[DFT-r2SCAN] (110)-oriented Cu2NbTi surface (P4mm), 8.8 Å film: surface formation energy = 2.08 J/m²